Calculated properties

Q: What does PW91 give for a (110)-oriented B33 NiZr surface (space group #63) (6.3 Å thin film)?
A: The surface formation energy is 2.15 J/m2.

Q: What does DFT-PBEsol give for a (010)-oriented orthorhombic dicalcium germanide surface (9.6 Å thin film)?
A: The surface formation energy is 0.82 J/m2.

Task: estimate the DFT-PBE result for a (11-20)-oriented SnPbSTe surface (space group #160) (6.6 Å thin film).
Answer: surface formation energy 0.33 J/m2

Task: estimate the MACE-MPA-0 (machine-learned potential) result for the (010) surface of TiW (space group Cmmm) (9.0 Å film).
Answer: surface formation energy 2.22 J/m2